Simulation summary

crystal  symmetry  case  method  remark  result  expt.
orthorhombic CsNa2As  Pmmn, orthorhombic  -  DFT-HSE06  -  calculated largest eigenvalue gap in the neighborhood of the Fermi level 0.699 eV; calculated E_LUMO − E_HOMO 0.699 eV  -
In7P3As3Sb  Imm2  -  r2SCAN0  -  calculated largest eigenvalue gap in the neighborhood of the Fermi level 1.218 eV; calculated E_LUMO − E_HOMO 1.218 eV  -
trigonal Cd7ZnS5Se3  P3m1, trigonal  point defect I_Se (site 1 of 3), 1 of 9 replaced  DFT-HSE06  doubtful  calculated largest eigenvalue gap in the neighborhood of the Fermi level 1.249 eV  -
monoclinic Ag2HgSnSe2Te2  C2, monoclinic  -  SCAN0  -  calculated largest eigenvalue gap in the neighborhood of the Fermi level 1.023 eV; calculated E_LUMO − E_HOMO 1.023 eV  -
monoclinic CaB2S4  Cc, monoclinic  -  DFT-HSE06  -  calculated largest eigenvalue gap in the neighborhood of the Fermi level 3.571 eV; calculated E_LUMO − E_HOMO 3.571 eV  -
triclinic In2Al4PSb5  P1, triclinic  neutral point defect V_In (next to 1 P and 3 Sb), cell size N_atoms = 24  DFT-HSE06  -  calculated largest eigenvalue gap in the neighborhood of the Fermi level 0.580 eV; calculated E_LUMO − E_HOMO 0.000 eV  -
monoclinic In2TeSe  Cm, monoclinic  point defect I_Se, 1 of 9 replaced  vdW-DF3-opt1  -  calculated largest eigenvalue gap in the neighborhood of the Fermi level 0.386 eV; calculated E_LUMO − E_HOMO 0.000 eV  -
hexagonal BaMnCO3F2  P6_3/m, hexagonal  -  DFT-HSE06  -  calculated largest eigenvalue gap in the neighborhood of the Fermi level 5.463 eV; calculated E_LUMO − E_HOMO 5.463 eV; highest spin moment of any atom 4.352 μ_B  -
monoclinic GeSiN2O  Pc, monoclinic  point defect F_O (next to 1 Ge and 1 Si), 1 of 8 replaced  DD-r2SCANH  doubtful: a hybrid seldom loses a moment, so this one has probably kept a false state from its start  calculated largest eigenvalue gap in the neighborhood of the Fermi level 2.906 eV; calculated E_LUMO − E_HOMO 0.000 eV; total magnetization of the cell 0.000 μ_B; highest spin moment of any atom 0.000 μ_B  -
monoclinic BaTiO3  P2_1/m, monoclinic  point defect Cs_Ba, 1 of 6 replaced  DFT-HSE06  -  calculated largest eigenvalue gap in the neighborhood of the Fermi level 2.957 eV; calculated E_LUMO − E_HOMO 2.440 eV; total magnetization of the cell 1 μ_B; highest spin moment of any atom 0.638 μ_B  undoped BaTiO3 (tetragonal perovskite): band gap 3.2 eV (approximate value)
trigonal In2AlN3  P3m1, trigonal  neutral point defect V_In (site 2 of 4), cell size N_atoms = 36  DFT-HSE06  -  calculated largest eigenvalue gap in the neighborhood of the Fermi level 0.565 eV; calculated E_LUMO − E_HOMO 0.565 eV; total magnetization of the cell 3 μ_B; highest spin moment of any atom 0.620 μ_B  -
orthorhombic SnSe  Pnma, orthorhombic  point defect Cl_Se, 6.25% Cl-doped  DFT-HSE06  -  calculated largest eigenvalue gap in the neighborhood of the Fermi level 0.727 eV; calculated E_LUMO − E_HOMO 0.000 eV  undoped SnSe (orthorhombic, Pnma): band gap 0.9 eV
monoclinic HCuTlSeO5  P2_1/m, monoclinic  -  rVV10  not the ground state  calculated largest eigenvalue gap in the neighborhood of the Fermi level 0.738 eV; calculated E_LUMO − E_HOMO 0.484 eV  -
rhombohedral Li2TlBiCl6  R-3, rhombohedral  -  DFT-HSE06  -  calculated largest eigenvalue gap in the neighborhood of the Fermi level 4.250 eV; calculated E_LUMO − E_HOMO 4.250 eV  -
MnPt2Se6  -  neutral point defect Se_Pt in a sheet, cell size N_atoms = 27  DFT-PBEsol  -  calculated largest eigenvalue gap in the neighborhood of the Fermi level 0.523 eV; calculated E_LUMO − E_HOMO 0.523 eV  -
monoclinic Ga4P3As  Pm, monoclinic  neutral point defect V_P (site 4 of 6), cell size N_atoms = 32  DFT-HSE06  -  calculated largest eigenvalue gap in the neighborhood of the Fermi level 0.429 eV; calculated E_LUMO − E_HOMO 0.000 eV  GaP0.75As0.25 (alloy, F-43m): band gap 2.12 eV (300 K, indirect, single-crystal epitaxial film, optical measurement)